Computed values

NbMoAl10 [R-3] | PET-OMAD-S (machine-learned potential) | volume 15.5 Å³ per atom
MgSiSb2 [Pna21] | PBE+D3(BJ) | volume 30.2 Å³ per atom
W2ThLaB8 [Amm2, orthorhombic], (001) biaxial strain, ε = +0.75% | r²SCAN | volume 11.6 Å³ per atom
BiAg4 [Ccce, orthorhombic], under 1 GPa pressure | r²SCAN | volume 21.2 Å³ per atom